Relaxed structures from a DFT study of interstitial F in Bi3SbTe6 (R-3m)

They can include metastable forms and reference structures, such as a clean host or a free molecule. Learned potentials proposed many of the starting structures, and made any amorphous part.

A periodic cell (Bi36FSb12Te72, charge +1), relaxed in r2SCAN+rVV10:
121
Lattice="-4.3691 -12.6126 10.4233 -13.1074 2.5225 10.4233 -13.1074 -2.5225 -10.4233" pbc="T T T"
Te -15.363 -3.824 -6.675
Te -13.116 -2.531 -3.876
Te -15.363 -6.278 -3.781
Te -17.542 -2.635 -3.828
Te -8.725 -2.584 -3.774
Bi -15.365 -1.325 -2.186
Bi -15.324 -8.827 -2.06
Bi -13.129 -5.026 -2.086
Bi -19.713 -1.316 -2.069
Bi -10.921 -1.276 -2.069
Bi -6.559 -1.286 -2.055
Sb -17.51 -5.082 -2.047
Sb -8.747 -5.046 -2.036
Te -13.242 -0.083 -0.118
Te -8.747 -0.035 -0.061
Te -15.293 -11.35 -0.02
Te -19.662 -11.343 0.024
Te -21.847 -7.559 0.015
Te -17.493 -7.563 -0.011
Te -13.117 -7.562 -0.03
Te -19.67 -3.773 -0.029
Te -15.327 -3.791 -0.049
Te -10.934 -3.794 -0.026
Te -6.555 -3.795 -0.008
Bi -19.616 -13.881 2.018
Bi -15.264 -13.856 2.045
Bi -21.786 -10.081 2.021
Sb -17.456 -10.072 2.04
Bi -13.09 -10.088 2.013
Bi -19.643 -6.28 2.048
Bi -15.313 -6.294 2.012
Bi -10.908 -6.289 2.022
Bi -6.559 -6.298 2.041
Bi -24.023 -6.227 2.015
Sb -13.136 -2.578 1.994
Bi -26.216 -2.516 2.046
Sb -21.839 -2.49 2.015
Bi -17.484 -2.524 2.012
Bi -8.746 -2.525 2.018
Sb -4.383 -2.512 2.03
Te -15.338 -8.853 3.736
Te -10.872 -8.865 3.735
Te -6.614 -8.887 3.732
Te -21.846 -4.953 3.748
Te -13.131 -5.004 3.734
Te -23.98 -1.288 3.75
Te -19.726 -1.287 3.731
Te -15.258 -1.309 3.73
Te -11.039 -1.312 3.668
Te -21.712 -12.611 3.823
Te -13.101 -12.603 3.793
Te -17.457 -12.543 3.755
Te -19.586 -8.841 3.757
Te -23.995 -8.73 3.798
Te -26.22 -5.028 3.818
Te -17.479 -5.031 3.797
Te -8.753 -5.042 3.795
Te -4.401 -4.988 3.763
Te -6.528 -1.315 3.771
Te -24.085 -11.28 6.624
Te -13.085 -7.567 6.622
Te -4.397 -7.571 6.601
Te -21.797 -7.537 6.617
Te -17.458 -0.005 6.612
Te -8.765 -0.025 6.578
Te -19.564 -11.295 6.652
Te -15.297 -11.307 6.652
Te -10.843 -11.316 6.685
Te -6.624 -11.33 6.691
Te -26.222 -7.608 6.665
Te -17.44 -7.611 6.663
Te -8.746 -7.643 6.692
Te -15.217 -3.758 6.69
Te -10.991 -3.765 6.689
Te -6.525 -3.777 6.659
Te -23.965 -3.738 6.656
Te -19.692 -3.722 6.653
Te -13.136 -0.091 6.714
Sb -26.295 -10.06 8.406
Sb -17.4 -10.081 8.378
Bi -13.089 -10.091 8.406
Sb -8.774 -10.087 8.444
Bi -4.402 -10.087 8.37
Bi -24.02 -6.304 8.37
Bi -19.638 -6.253 8.364
Bi -15.275 -6.334 8.383
Bi -10.939 -6.344 8.417
Bi -6.562 -6.323 8.377
Bi -17.473 -2.509 8.388
Sb -13.116 -2.544 8.411
Bi -8.768 -2.528 8.367
Bi -15.33 1.262 8.404
Bi -10.925 1.251 8.366
Bi -21.639 -9.979 8.463
Te -26.221 -12.607 10.392
Te -21.862 -12.615 10.376
Te -24.036 -8.833 10.386
Te -19.642 -8.819 10.385
Te -15.295 -8.846 10.413
Te -17.469 -5.054 10.43
Te -21.845 -5.045 10.407
Te -10.924 -1.237 10.407
Te -13.089 2.518 10.406
Te -8.819 -12.575 10.513
Te -10.924 -8.836 10.469
Te -13.111 -5.154 10.542
Te -15.304 -1.266 10.453
Bi -15.519 -11.518 12.164
Bi -24.04 -11.338 12.429
Sb -21.856 -7.551 12.441
Bi -19.686 -11.361 12.468
Bi -17.375 -7.56 12.525
Bi -15.28 -3.738 12.484
Bi -10.861 -11.259 12.682
Sb -12.964 -7.491 12.698
F -13.597 -10.776 13.089
Te -17.451 -10.142 14.175
Te -21.868 -10.037 14.159
Te -15.238 -6.301 14.257
Te -12.552 -9.721 14.887
Te -15.28 -8.786 17.084

A periodic cell (Bi36FSb12Te72, charge +1), relaxed in r2SCAN+rVV10 with forces of up to 0.18 eV/Å left:
121
Lattice="-4.3691 -12.6126 10.4233 -13.1074 2.5225 10.4233 -13.1074 -2.5225 -10.4233" pbc="T T T"
Te -15.374 -3.817 -6.668
Te -13.145 -2.519 -3.827
Te -15.347 -6.264 -3.746
Te -17.478 -2.571 -3.729
Te -8.751 -2.564 -3.747
Sb -8.683 -5.089 -2.102
Bi -11.014 -1.255 -2.071
Bi -15.311 -8.833 -2.034
Sb -17.465 -5.045 -2.009
Bi -13.121 -5.035 -2.041
Bi -19.665 -1.257 -2.001
Bi -15.302 -1.261 -2.023
Bi -6.758 -1.159 -1.902
Te -10.782 -3.856 -0.115
Te -15.301 -11.344 0.013
Te -21.839 -7.558 0.025
Te -17.482 -7.561 0.007
Te -13.106 -7.557 0.006
Te -15.284 -3.774 -0.004
Te -6.537 -3.793 -0.019
Te -4.377 -0.003 -0.012
Te -19.596 -3.741 0.095
Te -17.472 -0.004 0.065
Sb -12.901 -2.626 1.717
Sb -17.483 -10.068 2.034
Bi -13.126 -10.08 2.048
Bi -15.303 -6.269 2.041
Bi -10.904 -6.299 2.033
Sb -21.899 -2.535 2.022
Sb -4.365 -2.521 2.016
Bi -19.689 -13.856 2.054
Bi -15.292 -13.851 2.073
Bi -21.849 -10.086 2.06
Bi -24.044 -6.301 2.067
Bi -19.647 -6.292 2.07
Bi -6.563 -6.28 2.052
Bi -26.231 -2.533 2.065
Bi -8.699 -2.548 2.068
Bi -17.569 -2.452 2.246
F -14.476 -1.631 2.673
Te -10.879 -8.847 3.748
Te -13.099 -4.926 3.681
Te -10.995 -1.331 3.69
Te -21.865 -12.612 3.832
Te -13.141 -12.599 3.831
Te -17.507 -12.547 3.758
Te -24.106 -8.87 3.766
Te -19.621 -8.867 3.77
Te -15.363 -8.85 3.752
Te -6.631 -8.848 3.76
Te -26.234 -5.047 3.835
Te -21.863 -4.995 3.77
Te -8.744 -5.045 3.829
Te -4.381 -4.979 3.757
Te -24.013 -1.297 3.768
Te -19.859 -1.293 3.782
Te -6.498 -1.297 3.756
Te -17.485 -5.06 3.859
Te -15.886 -0.921 4.479
Te -21.838 -7.596 6.63
Te -4.365 -7.553 6.611
Te -13.091 -7.529 6.604
Te -19.646 -3.832 6.641
Te -17.5 0.011 6.578
Te -8.711 0.013 6.637
Te -24.076 -11.316 6.701
Te -19.615 -11.307 6.686
Te -15.36 -11.292 6.66
Te -10.901 -11.295 6.71
Te -6.6 -11.305 6.68
Te -26.207 -7.623 6.685
Te -17.462 -7.647 6.681
Te -8.729 -7.618 6.686
Te -23.955 -3.756 6.65
Te -15.206 -3.771 6.686
Te -10.936 -3.728 6.702
Te -6.487 -3.73 6.699
Te -13.072 -0.06 6.68
Sb -26.223 -10.081 8.414
Bi -21.857 -10.1 8.419
Sb -17.487 -10.111 8.401
Sb -8.753 -10.085 8.421
Bi -4.374 -10.064 8.381
Bi -13.145 -10.019 8.373
Bi -19.668 -6.363 8.389
Bi -24.017 -6.303 8.372
Bi -15.274 -6.33 8.391
Bi -10.921 -6.303 8.4
Bi -6.544 -6.306 8.392
Bi -17.457 -2.584 8.399
Sb -13.094 -2.53 8.423
Bi -8.727 -2.498 8.412
Bi -15.254 1.273 8.403
Bi -10.901 1.254 8.386
Te -17.469 -12.607 10.41
Te -13.143 -12.596 10.408
Te -4.388 -12.611 10.422
Te -24.039 -8.818 10.442
Te -15.305 -8.834 10.444
Te -10.932 -8.824 10.431
Te -6.564 -8.823 10.428
Te -17.481 -5.058 10.428
Te -21.832 -5.03 10.406
Te -13.111 -5.046 10.435
Te -15.297 -1.264 10.419
Te -10.946 -1.266 10.432
Te -26.226 -12.604 10.452
Te -19.659 -8.904 10.513
Sb -21.866 -7.507 12.424
Bi -24.086 -11.313 12.455
Bi -15.387 -11.318 12.536
Bi -10.902 -11.33 12.483
Bi -17.491 -7.569 12.501
Sb -13.113 -7.563 12.457
Bi -15.276 -3.774 12.485
Bi -19.789 -11.309 12.676
Te -13.126 -10.039 14.177
Te -21.938 -9.912 14.209
Te -15.246 -6.339 14.194
Te -17.507 -10.079 14.318
Te -15.215 -8.785 17.108

A periodic cell (Bi36FSb12Te72, charge +1), relaxed in r2SCAN+rVV10:
121
Lattice="-4.3691 -12.6126 10.4233 -13.1074 2.5225 10.4233 -13.1074 -2.5225 -10.4233" pbc="T T T"
Te -13.115 -2.536 -10.402
Te -15.382 -3.838 -6.656
Te -13.126 -2.573 -3.811
Te -15.344 -6.295 -3.718
Te -17.475 -2.598 -3.738
Te -8.727 -2.628 -3.749
Bi -10.972 -1.372 -2.05
Bi -15.298 -8.854 -1.986
Bi -13.124 -5.07 -2.01
Sb -8.768 -5.068 -2.019
Sb -17.476 -5.044 -2.015
Bi -6.519 -1.355 -2.044
Bi -19.681 -1.279 -2.024
Bi -15.297 -1.304 -2.027
Te -15.305 -11.372 0.039
Te -21.825 -7.567 0.024
Te -24.028 -3.783 0.027
Te -19.652 -3.787 0.024
Te -15.282 -3.768 -0.01
Te -10.927 -3.798 0.011
Te -6.581 -3.805 0.033
Te -8.747 -0.058 -0.001
Te -21.844 -0.01 0.021
Te -17.468 -0.001 0.008
Te -4.387 -0.015 0.006
Te -13.105 -7.573 0.088
Te -17.399 -7.532 0.119
Te -8.805 -7.539 0.114
Sb -13.104 -2.319 1.707
Bi -13.105 -10.181 2.021
Sb -17.519 -10.119 2.015
Sb -21.82 -2.526 2.048
Bi -17.438 -2.53 2.038
Sb -4.387 -2.536 2.038
Bi -19.678 -13.891 2.061
Bi -15.289 -13.894 2.079
Bi -21.855 -10.104 2.069
Bi -24.031 -6.29 2.079
Bi -19.618 -6.284 2.095
Bi -6.556 -6.334 2.085
Bi -26.217 -2.536 2.075
Bi -8.768 -2.639 2.161
Bi -10.951 -6.46 2.261
Bi -15.268 -6.439 2.264
F -13.133 -4.193 2.608
Te -15.181 -1.306 3.673
Te -11.038 -1.321 3.715
Te -13.116 -12.654 3.832
Te -21.869 -12.63 3.83
Te -17.511 -12.577 3.769
Te -15.432 -8.996 3.777
Te -10.806 -9.02 3.777
Te -24.103 -8.87 3.765
Te -19.633 -8.867 3.769
Te -6.586 -8.899 3.774
Te -26.225 -5.057 3.849
Te -21.853 -4.988 3.783
Te -4.378 -4.988 3.776
Te -23.987 -1.318 3.78
Te -19.707 -1.315 3.762
Te -6.527 -1.313 3.774
Te -8.739 -5.111 3.918
Te -17.479 -5.038 3.87
Te -13.109 -5.768 4.499
Te -19.591 -11.295 6.649
Te -13.087 -7.598 6.615
Te -21.861 -7.544 6.638
Te -17.492 -7.529 6.646
Te -17.443 -0.027 6.613
Te -8.73 -0.001 6.622
Te -15.329 -11.352 6.682
Te -10.865 -11.367 6.722
Te -24.08 -11.318 6.694
Te -6.6 -11.329 6.685
Te -26.208 -7.632 6.716
Te -8.688 -7.621 6.723
Te -4.334 -7.567 6.65
Te -23.978 -3.777 6.698
Te -19.727 -3.729 6.694
Te -15.237 -3.723 6.715
Te -10.95 -3.723 6.715
Te -6.466 -3.748 6.714
Te -13.094 -0.06 6.699
Sb -17.486 -10.047 8.326
Sb -26.225 -10.123 8.423
Bi -21.827 -10.086 8.365
Sb -8.751 -10.128 8.445
Bi -4.389 -10.105 8.39
Bi -24.046 -6.33 8.435
Bi -19.695 -6.297 8.391
Bi -15.328 -6.272 8.41
Bi -10.871 -6.263 8.448
Bi -6.522 -6.33 8.418
Bi -17.498 -2.505 8.417
Sb -13.112 -2.512 8.45
Bi -8.723 -2.492 8.418
Bi -15.302 1.241 8.398
Bi -10.914 1.242 8.4
Bi -13.13 -10.347 8.534
Te -17.47 -12.454 10.303
Te -6.574 -8.851 10.429
Te -19.635 -8.82 10.404
Te -15.274 -8.829 10.427
Te -10.932 -8.844 10.422
Te -13.102 -5.052 10.442
Te -24.018 -8.846 10.458
Te -17.483 -5.053 10.45
Te -15.304 -1.262 10.451
Sb -21.785 -7.62 12.422
Sb -13.109 -7.562 12.449
Bi -24.031 -11.375 12.478
Bi -19.65 -11.336 12.457
Bi -15.299 -11.317 12.516
Bi -10.905 -11.346 12.498
Bi -17.445 -7.594 12.486
Bi -15.273 -3.769 12.504
Te -21.835 -10.053 14.174
Te -13.119 -10.032 14.193
Te -15.239 -6.352 14.197
Te -17.485 -10.104 14.264
Te -15.218 -8.793 17.115

A periodic cell (Bi18FSb6Te36, charge +1), relaxed in HSE06 with forces of up to 0.17 eV/Å left:
61
Lattice="-4.3691 -2.5225 -10.4233 8.7383 5.045 -10.4233 0 -15.1351 0" pbc="T T T"
Sb 4.333 -7.554 -18.804
Bi 4.261 -0.007 -18.84
Te 2.078 -13.91 -17.135
Te 4.353 -9.998 -17.11
Te 2.238 -6.298 -17.109
Te 4.253 -2.474 -17.012
Te 4.938 2.216 -14.958
Te 6.49 -8.778 -14.206
Te 4.352 -5.103 -14.155
Te -0.02 -5.004 -14.219
Te 6.674 -1.327 -14.156
Te 2.101 -1.22 -14.177
Te 0.012 -12.64 -14.071
Te 2.209 -8.801 -14.096
F 3.782 -12.101 -13.062
Bi 4.498 0.013 -12.701
Bi 6.596 3.678 -12.677
Bi -2.234 -11.339 -12.452
Sb 4.419 -7.594 -12.544
Bi -0.04 -7.494 -12.499
Bi 2.179 -3.734 -12.482
Sb 0.021 -15.095 -12.413
Bi -2.148 -3.751 -12.419
Bi 6.572 -3.81 -12.406
Bi 1.957 -11.203 -12.141
Te 8.619 -10.134 -10.513
Te 4.355 -2.408 -10.51
Te 6.537 1.276 -10.464
Te -2.214 -13.873 -10.42
Te 2.143 -13.863 -10.402
Te 4.37 -10.058 -10.377
Te -2.219 -6.303 -10.433
Te 2.147 -6.269 -10.362
Te 6.55 -6.305 -10.394
Te -0.012 -2.516 -10.405
Te 8.717 -2.493 -10.413
Te -0.164 -10.006 -10.314
Sb 0.221 -5.166 -8.514
Bi -2.243 -16.364 -8.392
Bi -0.035 -12.612 -8.387
Sb 4.315 -12.598 -8.434
Bi 2.218 -8.881 -8.363
Bi 6.505 -8.817 -8.369
Bi 4.432 -5.034 -8.391
Bi 2.124 -1.24 -8.388
Bi 6.498 -1.217 -8.387
Bi -2.297 -8.774 -8.26
Te -0.067 -15.138 -6.655
Te -2.284 -11.358 -6.656
Te 2.237 -11.401 -6.681
Te 0.027 -7.497 -6.703
Te 2.151 -3.829 -6.733
Te 4.313 0.089 -6.705
Te 4.362 -7.528 -6.642
Te -2.198 -3.792 -6.626
Te -0.008 -10.082 -3.784
Te 2.25 -13.822 -3.714
Te 2.121 -6.27 -3.728
Te 0.111 -2.591 -3.742
Bi 0.039 -12.589 -2.051
Sb 0.056 -5.042 -1.966

A periodic cell (Bi18FSb6Te36, net moment 1 μB), relaxed in HSE06 with forces of up to 0.20 eV/Å left:
61
Lattice="-4.3691 -2.5225 -10.4233 8.7383 5.045 -10.4233 0 -15.1351 0" pbc="T T T"
Bi 4.299 0 -18.871
Sb 4.327 -7.551 -18.788
Te 2.114 -13.904 -17.142
Te 4.387 -10.003 -17.116
Te 2.216 -6.302 -17.136
Te 4.254 -2.462 -17.031
Te 4.896 2.24 -14.946
Te 6.502 -8.777 -14.215
Te 4.364 -5.11 -14.157
Te 0.002 -5.015 -14.237
Te 2.107 -1.201 -14.183
Te 0.031 -12.639 -14.062
Te 2.249 -8.847 -14.07
Te 6.648 -1.287 -14.13
Bi 6.525 3.673 -12.79
F 3.844 -12.31 -12.689
Bi 4.452 0.115 -12.713
Bi -2.231 -11.337 -12.472
Bi -0.004 -7.505 -12.504
Bi 2.194 -3.749 -12.497
Sb 0 -15.102 -12.41
Sb 4.364 -7.555 -12.441
Bi -2.154 -3.757 -12.432
Bi 6.555 -3.793 -12.412
Bi 1.976 -11.225 -12.095
Te 8.667 -10.115 -10.495
Te 2.201 -6.298 -10.463
Te 4.35 -2.419 -10.497
Te 6.551 1.284 -10.466
Te -2.201 -13.866 -10.427
Te 4.382 -10.033 -10.362
Te -2.191 -6.305 -10.442
Te 6.569 -6.305 -10.412
Te 0.007 -2.521 -10.427
Te 8.72 -2.489 -10.423
Te 2.118 -13.887 -10.345
Te -0.165 -10.001 -10.32
Bi -2.236 -16.39 -8.459
Sb 0.073 -5.101 -8.453
Bi -0.046 -12.633 -8.377
Sb 4.313 -12.596 -8.423
Bi 2.213 -8.837 -8.39
Bi 6.516 -8.807 -8.368
Bi 4.382 -5.022 -8.438
Bi 2.112 -1.247 -8.364
Bi 6.493 -1.206 -8.425
Bi -2.305 -8.772 -8.262
Te 2.242 -11.375 -6.699
Te -0.001 -7.478 -6.706
Te 4.363 -7.521 -6.662
Te -2.103 -3.813 -6.706
Te 2.134 -3.848 -6.726
Te 4.328 0.092 -6.703
Te -0.066 -15.146 -6.646
Te -2.293 -11.351 -6.648
Te -0.015 -10.079 -3.793
Te 0.107 -2.599 -3.763
Te 2.258 -13.825 -3.717
Te 2.118 -6.27 -3.735
Bi 0.005 -12.603 -2.068
Sb 0.034 -5.043 -1.971

A periodic cell (Bi18FSb6Te36, charge -1), relaxed in HSE06:
61
Lattice="-4.3691 -2.5225 -10.4233 8.7383 5.045 -10.4233 0 -15.1351 0" pbc="T T T"
Sb 4.354 -7.505 -18.834
Bi 4.34 0.118 -18.676
F 4.356 2.507 -17.898
Te 4.367 -9.8 -17.094
Te 2.249 -6.304 -17.146
Te 4.356 -2.492 -17.092
Te 1.912 -14.025 -17.045
Te 4.35 -12.622 -14.21
Te 6.504 -8.792 -14.185
Te 0.038 -5.056 -14.228
Te -0.009 -12.673 -14.12
Te 2.233 -8.794 -14.109
Te 4.366 -5.119 -14.124
Te 2.128 -1.238 -14.119
Te 6.608 -1.24 -14.109
Bi -2.175 -3.762 -12.502
Bi 6.576 3.796 -12.503
Sb 0.007 -15.13 -12.421
Bi -2.194 -11.366 -12.442
Bi 2.225 -11.352 -12.436
Sb 4.395 -7.567 -12.428
Bi -0.006 -7.53 -12.446
Bi 2.167 -3.784 -12.441
Bi 6.581 -3.808 -12.448
Bi 4.39 0.038 -12.437
Te 2.244 -6.342 -10.456
Te -2.203 -13.91 -10.421
Te -0.009 -10.088 -10.423
Te 4.419 -10.101 -10.407
Te 6.589 -6.354 -10.414
Te -2.21 -6.25 -10.415
Te -0.041 -2.52 -10.42
Te 4.367 -2.531 -10.423
Te 2.139 1.235 -10.444
Te 6.569 1.311 -10.407
Bi -0.068 -12.645 -8.408
Bi 2.212 -8.859 -8.417
Bi -2.208 -8.774 -8.42
Sb 0.05 -5.09 -8.411
Bi 4.404 -5.09 -8.421
Bi 2.122 -1.303 -8.409
Bi 6.542 -1.218 -8.414
Sb 4.289 2.475 -8.376
Bi 6.633 -8.906 -8.256
Bi -2.313 -1.334 -8.283
Te 2.187 -11.393 -6.707
Te -2.247 -11.329 -6.717
Te 4.387 -7.594 -6.671
Te 0.032 -7.513 -6.721
Te -1.928 -3.93 -6.673
Te 2.172 -3.847 -6.716
Te -0.044 -0.026 -6.672
Te 4.331 0.023 -6.705
Te 0.009 -10.048 -3.806
Te 0.01 -2.581 -3.762
Te 2.261 1.305 -3.76
Te 2.119 -6.271 -3.699
Bi 0.023 -12.615 -2.082
Sb 0.011 -5.02 -2.005
Te 0.016 0.01 -0.178
Te -0.003 -7.499 -0.032

A periodic cell (Bi18FSb6Te36, charge +1), relaxed in DD-RSH-CAM with forces of up to 0.18 eV/Å left:
61
Lattice="-4.3691 -2.5225 -10.4233 8.7383 5.045 -10.4233 0 -15.1351 0" pbc="T T T"
Sb 4.333 -7.554 -18.798
Bi 4.267 -0.009 -18.836
Te 2.085 -13.913 -17.111
Te 4.358 -10.002 -17.085
Te 2.238 -6.299 -17.081
Te 4.252 -2.473 -16.983
Te 4.929 2.222 -14.964
Te -0.02 -5.004 -14.25
Te 6.496 -8.782 -14.235
Te 4.353 -5.102 -14.185
Te 6.667 -1.319 -14.175
Te 2.099 -1.219 -14.201
Te 0.019 -12.641 -14.097
Te 2.211 -8.81 -14.125
F 3.776 -12.097 -13.061
Bi 4.486 0.023 -12.701
Bi 6.581 3.682 -12.683
Bi -2.233 -11.338 -12.466
Sb 4.421 -7.595 -12.55
Bi -0.035 -7.498 -12.512
Bi 2.181 -3.736 -12.492
Sb 0.02 -15.095 -12.418
Bi -2.153 -3.752 -12.431
Bi 6.571 -3.806 -12.417
Bi 1.967 -11.208 -12.152
Te 8.621 -10.129 -10.511
Te 4.354 -2.413 -10.506
Te 6.535 1.273 -10.46
Te -2.215 -13.87 -10.42
Te 2.146 -13.865 -10.401
Te 4.373 -10.056 -10.378
Te -2.214 -6.306 -10.435
Te 2.159 -6.275 -10.369
Te 6.549 -6.306 -10.395
Te -0.011 -2.516 -10.406
Te 8.717 -2.496 -10.412
Te -0.167 -10.005 -10.314
Sb 0.214 -5.16 -8.514
Bi -2.242 -16.366 -8.39
Bi -0.034 -12.61 -8.375
Sb 4.315 -12.598 -8.428
Bi 2.215 -8.878 -8.352
Bi 6.508 -8.817 -8.355
Bi 4.43 -5.032 -8.381
Bi 2.126 -1.241 -8.374
Bi 6.498 -1.22 -8.375
Bi -2.296 -8.773 -8.25
Te 2.235 -11.399 -6.654
Te 0.028 -7.493 -6.678
Te 2.148 -3.829 -6.707
Te 4.314 0.09 -6.678
Te -0.066 -15.137 -6.627
Te -2.281 -11.357 -6.627
Te 4.361 -7.529 -6.611
Te -2.184 -3.798 -6.613
Te -0.008 -10.083 -3.818
Te 2.121 -6.27 -3.755
Te 0.099 -2.59 -3.766
Te 2.25 -13.824 -3.74
Bi 0.036 -12.591 -2.064
Sb 0.052 -5.041 -1.975

A periodic cell (Bi18FSb6Te36, net moment 1 μB), relaxed in DD-RSH-CAM with forces of up to 0.26 eV/Å left:
61
Lattice="-4.3691 -2.5225 -10.4233 8.7383 5.045 -10.4233 0 -15.1351 0" pbc="T T T"
Bi 4.304 -0.001 -18.864
Sb 4.328 -7.551 -18.783
Te 2.118 -13.907 -17.117
Te 4.39 -10.006 -17.091
Te 2.216 -6.301 -17.108
Te 4.255 -2.462 -17.002
Te 4.869 2.255 -14.962
Te 0.003 -5.015 -14.272
Te 6.504 -8.779 -14.243
Te 4.366 -5.11 -14.187
Te 2.106 -1.2 -14.209
Te 0.039 -12.639 -14.087
Te 2.254 -8.858 -14.097
Te 6.639 -1.278 -14.149
Bi 6.511 3.676 -12.792
F 3.843 -12.309 -12.681
Bi 4.441 0.125 -12.711
Bi -2.229 -11.336 -12.486
Bi -0.001 -7.509 -12.519
Bi 2.194 -3.749 -12.51
Sb 0 -15.103 -12.415
Sb 4.366 -7.557 -12.448
Bi -2.156 -3.759 -12.445
Bi 6.555 -3.791 -12.424
Bi 1.988 -11.233 -12.104
Te 8.665 -10.114 -10.497
Te 2.204 -6.299 -10.465
Te 4.348 -2.419 -10.496
Te 6.55 1.284 -10.464
Te -2.203 -13.863 -10.429
Te 4.387 -10.033 -10.362
Te -2.186 -6.307 -10.443
Te 6.569 -6.305 -10.412
Te 0.008 -2.524 -10.429
Te 8.721 -2.491 -10.422
Te 2.12 -13.891 -10.345
Te -0.165 -10.002 -10.323
Bi -2.235 -16.391 -8.453
Sb 0.076 -5.102 -8.453
Bi -0.046 -12.629 -8.367
Sb 4.314 -12.595 -8.418
Bi 2.211 -8.838 -8.38
Bi 6.52 -8.807 -8.355
Bi 4.384 -5.021 -8.427
Bi 2.114 -1.249 -8.351
Bi 6.493 -1.209 -8.412
Bi -2.303 -8.772 -8.254
Te 2.239 -11.374 -6.672
Te 0.003 -7.479 -6.682
Te -2.103 -3.811 -6.685
Te 2.135 -3.848 -6.7
Te 4.329 0.092 -6.676
Te -0.067 -15.144 -6.617
Te -2.289 -11.351 -6.621
Te 4.362 -7.521 -6.631
Te -0.016 -10.078 -3.827
Te 2.118 -6.269 -3.764
Te 0.096 -2.598 -3.786
Te 2.257 -13.826 -3.744
Bi 0.005 -12.603 -2.079
Sb 0.032 -5.042 -1.977

A periodic cell (Bi18FSb6Te36, charge -1), relaxed in DD-RSH-CAM with forces of up to 0.13 eV/Å left:
61
Lattice="-4.3691 -2.5225 -10.4233 8.7383 5.045 -10.4233 0 -15.1351 0" pbc="T T T"
Sb 4.357 -7.508 -18.83
Bi 4.341 0.123 -18.666
F 4.355 2.507 -17.913
Te 4.369 -9.806 -17.063
Te 2.248 -6.305 -17.119
Te 4.356 -2.486 -17.062
Te 1.92 -14.021 -17.015
Te 0.037 -5.057 -14.264
Te 4.35 -12.622 -14.247
Te 6.506 -8.793 -14.212
Te 4.365 -5.118 -14.15
Te -0.01 -12.672 -14.146
Te 2.228 -8.796 -14.137
Te 2.129 -1.24 -14.145
Te 6.604 -1.243 -14.136
Bi -2.197 -11.367 -12.451
Bi -0.007 -7.528 -12.455
Bi -2.171 -3.764 -12.511
Bi 2.164 -3.786 -12.45
Bi 6.582 -3.81 -12.456
Bi 6.571 3.793 -12.514
Bi 2.227 -11.353 -12.446
Sb 4.393 -7.569 -12.433
Sb 0.006 0.005 -12.425
Bi 4.39 0.04 -12.447
Te 2.24 -6.34 -10.455
Te -2.203 -13.912 -10.419
Te -0.01 -10.089 -10.423
Te 4.42 -10.1 -10.405
Te 6.589 -6.355 -10.413
Te -2.211 -6.25 -10.413
Te -0.042 -2.519 -10.418
Te 4.366 -2.53 -10.424
Te 2.142 1.237 -10.441
Te 6.571 1.311 -10.405
Bi -0.069 -12.646 -8.398
Bi 2.213 -8.858 -8.407
Bi -2.209 -8.773 -8.41
Sb 0.048 -5.086 -8.407
Bi 4.404 -5.091 -8.411
Bi 2.121 -1.303 -8.399
Bi 6.544 -1.218 -8.404
Sb 4.293 2.478 -8.371
Bi -2.316 -1.336 -8.272
Bi 6.637 -8.908 -8.246
Te 2.185 -11.391 -6.681
Te -2.244 -11.326 -6.688
Te 0.032 -7.513 -6.694
Te 2.176 -3.846 -6.687
Te 4.333 0.021 -6.679
Te 4.391 -7.596 -6.641
Te -1.933 -3.926 -6.642
Te -0.047 -0.028 -6.641
Te 0.008 -10.05 -3.842
Te 0.011 -2.579 -3.788
Te 2.259 1.304 -3.785
Te 2.119 -6.272 -3.725
Bi 0.023 -12.61 -2.091
Sb 0.009 -5.021 -2.01
Te 0.016 0.01 -0.184
Te -0.003 -7.503 -0.03
